Calculations on PtTiSe3Te (Pm) with rev-vdW-DF2 yield an electronic density of states near the Fermi level (within about 0.2 eV) of 0.205 states/eV per atom. Calculations on the (110) surface of TiCu (P4/mmm) (3.7 Å film) with GGA-PBE yield an electronic density of states near the Fermi level (within about 0.2 eV) of 1.508 states/eV per atom. With GGA-PBE, we obtain for the (110) GeNiSi surface (F-43m) (film thickness 4.0 Å) an electronic density of states near the Fermi level (within about 0.2 eV) of 0.437 states/eV per atom. With GGA-PBEsol, we obtain for a sheet of Ta2PdS6 (C2/m) (1 layer) an electronic density of states near the Fermi level (within about 0.2 eV) of 0.161 states/eV per atom. With GGA-PBE, we obtain for SnCdPAs (R3m) an electronic density of states near the Fermi level (within about 0.2 eV) of 0.229 states/eV per atom and a mean Fermi velocity ⟨vF⟩ of 3.710 10⁵ m/s. Calculations on the (010) Pd2SiGe surface (Pmc21) (film thickness 6.2 Å) with GGA-PBE yield an electronic density of states near the Fermi level (within about 0.2 eV) of 0.466 states/eV per atom. With r²SCAN, we obtain for the (001) Cu4Pt surface (Immm) (film thickness 6.6 Å) an electronic density of states near the Fermi level (within about 0.2 eV) of 0.427 states/eV per atom. With DFT-LDA, we obtain for the (010) surface of CoNiGe2 (Pmc21) (11.9 Å film) an electronic density of states near the Fermi level (within about 0.2 eV) of 0.357 states/eV per atom. Calculations on the (110) BiSnSr2P2 surface (P4mm) (film thickness 6.3 Å) with r²SCAN (remark: doubtful) yield an electronic density of states near the Fermi level (within about 0.2 eV) of 0.454 states/eV per atom. With r²SCAN+rVV10, we obtain for the (010) VHf2CN2 surface (Imm2) (film thickness 6.6 Å) an electronic density of states near the Fermi level (within about 0.2 eV) of 0.206 states/eV per atom, a DOS spin polarization near EF of -14.72 % and a maximum site-projected spin moment of 1.591 μB. Calculations on a (010) film of IrNiSi2 (about 12 Å thick (on the ordered crystal's own axes), with Co for the outermost Ir) with GGA-PBE yield an electronic density of states near the Fermi level (within about 0.2 eV) of 0.476 states/eV per atom. Calculations on the (010) surface of PdTeSe (C2/m) (5.9 Å film) with GGA-PBE (remark: doubtful) yield an electronic density of states near the Fermi level (within about 0.2 eV) of 0.354 states/eV per atom. With GGA-PBE, we obtain for the (11-20) surface of Bh CoPt (P-6m2) (6.7 Å film) an electronic density of states near the Fermi level (within about 0.2 eV) of 1.342 states/eV per atom, a DOS spin polarization near EF of -72.09 % and a maximum site-projected spin moment of 2.037 μB. With DFT-LDA, we obtain for the (001) WGeSi surface (Cmcm) (film thickness 9.2 Å) an electronic density of states near the Fermi level (within about 0.2 eV) of 0.604 states/eV per atom. Calculations on the (001) rock-salt niobium carbide surface (Fm-3m) (film thickness 4.5 Å) with PW91 yield an electronic density of states near the Fermi level (within about 0.2 eV) of 0.378 states/eV per atom. With GGA-PBEsol, we obtain for the (010) Al5Cu4Fe surface (C2/m) (film thickness 6.0 Å) an electronic density of states near the Fermi level (within about 0.2 eV) of 0.535 states/eV per atom, a DOS spin polarization near EF of -22.46 % and a maximum site-projected spin moment of 1.944 μB. Calculations on the (010) surface of MgIn2 (C2/m) (10.8 Å film) with DFT-LDA yield an electronic density of states near the Fermi level (within about 0.2 eV) of 0.423 states/eV per atom. With DFT-LDA, we obtain for CrCoS2Br2 (Pmm2) (remark: doubtful) an electronic density of states near the Fermi level (within about 0.2 eV) of 0.311 states/eV per atom and a DOS spin polarization near EF of 18.05 %. Calculations on Pt2Se3Te (P3m1) with PW91 yield an electronic density of states near the Fermi level (within about 0.2 eV) of 0.309 states/eV per atom. Calculations on fcc iridium with BLYP yield an electronic density of states near the Fermi level (within about 0.2 eV) of 0.984 states/eV per atom and a mean Fermi velocity ⟨vF⟩ of 7.553 10⁵ m/s. Calculations on the (100) NiCo2Si6 surface (Immm) (film thickness 5.7 Å) with GGA-PBE yield an electronic density of states near the Fermi level (within about 0.2 eV) of 0.494 states/eV per atom. With r²SCAN, we obtain for the (100) Pd2CaAs2 surface (I4/mmm) (film thickness 4.3 Å) an electronic density of states near the Fermi level (within about 0.2 eV) of 0.361 states/eV per atom. With GGA-PBE, we obtain for a (111) film of CoAl3 (thickness ~11 Å, Sb replacing the outermost Al atoms) an electronic density of states near the Fermi level (within about 0.2 eV) of 0.589 states/eV per atom. Calculations on the (101) φ-In2Ag surface (film thickness 11.2 Å) with WC (remark: doubtful) yield an electronic density of states near the Fermi level (within about 0.2 eV) of 0.382 states/eV per atom.